Within r2SCAN+U, Fe₂(SeO₃)₃ (101̄1) (space group P6₃/m) (terminated by O over Se, from the bulk band edges) is found to have an IP of 7.08 eV. Within HSE06 hybrid DFT, the (10-12) surface of BaCaCr2O8 (space group P-3m1) (ending in O over CrO3, from the bulk band edges) is found to have an IP of 8.36 eV.